| Formula | Space group | Theory | Mean atomic volume [A^3/atom] |
|---|---|---|---|
| tetragonal TiNbRu2 | No. 123 | PET-OMAD-S (machine-learned potential) | 14.8 |